DFT results

gallium nitride, substitutional manganese on the gallium site complexed with interstitial nitrogen, charge +1, spin 2, about Cs symmetry, nucleus: Ga with 4 N at 1.94 to 1.97 Å, 3.16 Å from the atom with the most spin, mean of 2 alike by r2SCAN on HSE06 geometries (remark: a state with opposed spins is lower; not HSE06's ground state; the isotropic part lacks core polarization; in a test radical the isotropic part was over 25% off the all-electron value) -> A_iso(⁶⁹Ga) 13.9 MHz, ⁶⁹Ga anisotropic hyperfine parameter b (A∥ = a + 2b) 0.70 MHz